DFT results

Q: What does rev-vdW-DF2 give for CoCp(CO)2 adsorbed on bare Al(111) (adsorbed without dissociation, 0.91/nm²) (remark: partly dissociated, with a bond stretched by over 18%)?
A: The shortest bond from adsorbate Co to surface Al is 2.43 angstrom.